First-principles data

1. CsTi2P2 in I4/mmm: PBE energy of formation -0.8 eV/atom
2. ScIrSi3 in I4mm: RPBE energy of formation -0.6 eV/atom
3. clinopyroxene CaMnGe2O6: PBE+U energy of formation -2.4 eV/atom
4. Hg6S3SeTe2 in P3m1: LDA (remark: doubtful: it includes the strain energy of another functional's geometry) energy of formation -0.2 eV/atom
5. CdTiO2Se in P4/mmm: PBE (remark: doubtful: it includes the strain energy of another functional's geometry) energy of formation -1.6 eV/atom
6. CuCrAsI in R3m: PET-OMat-S (machine-learned potential) energy of formation 0.1 eV/atom
7. Ga3In3As2Sb4 in Cm: PET-OMAD-S (machine-learned potential) energy of formation -0.1 eV/atom
8. GaVO4 in Pmc21: PBE energy of formation -2.0 eV/atom
9. Sn2ZrNbO6 in Pmm2: MACE-MPA-0 (machine-learned potential) energy of formation -2.3 eV/atom
10. HfWO5 in Pmn21: PW91 (remark: doubtful: it includes the strain energy of another functional's geometry) energy of formation -2.8 eV/atom
11. spinel ZnCo2S4: MACE-MPA-0 (machine-learned potential) energy of formation -0.5 eV/atom
12. SiIn in P63mc: PBEsol energy of formation 0.5 eV/atom